Computed values

[DFT (r2SCAN)] Ga₃NiCa₄ (Pmm2, No. 25): elastic constant (C44) = 20.5 GPa, elastic constant (C55) = 26.8 GPa, elastic constant (C66) = 32.7 GPa
[DFT (r2SCAN)] Y2Sn5 (Pmmn): elastic constant (C11) = 117 GPa, elastic constant (C12) = 55.3 GPa, elastic constant (C13) = 32.9 GPa, elastic constant (C22) = 107 GPa, elastic constant (C23) = 37.6 GPa, elastic constant (C33) = 93.5 GPa